CaNiSn in P4/nmm by PBEsol (remark: without LO-TO splitting) → highest Γ-point phonon frequency 205 cm^-1